Simulation summary

1. 3C-SiC (F-43m), Zn on C's site, charge +4, Zn relaxed off the site, like an interstitial beside a vacancy, no free-carrier scattering, 1e20 defects/cm³: HSE06 (partly with r2SCAN force constants) + T-matrix and Boltzmann transport (remark: the same calculation in r2SCAN missed its lab check on dopants that give free carriers; the defect's scattering is probably a little low; may not be converged in the phonon mesh; from a small supercell, whose images affect the defect strongly) lattice thermal conductivity at 200 K 225 W/(m K), lattice thermal conductivity at 400 K 141 W/(m K), lattice thermal conductivity at 600 K 107 W/(m K)